First-principles data

| compound | symmetry | case | theory | result |
|---|---|---|---|---|
| rhombohedral KYIn2Cl6 | R3 | Tl substituting for In (site 2 of 2), 1-in-6 replacement | HSE | calculated largest gap near EF 4.696 eV; calculated HOMO-LUMO energy gap ΔEHL 4.696 eV |
| monoclinic Au3Ag8(100) surface | C2/m | t_film = 4.4 Å | r²SCAN | surface energy σ 1.10 J/m^2 |
| γ-Ge3N4 | Fd-3m | - | LC-ωPBE | calculated largest gap near EF 8.531 eV; calculated HOMO-LUMO energy gap ΔEHL 8.531 eV |
| monoclinic YAuBi2 | C2/m | neutral vacant Au site, supercell of 32 atoms | HSEsol | density of states within about 0.4 eV of the Fermi energy 0.368 states/eV per atom |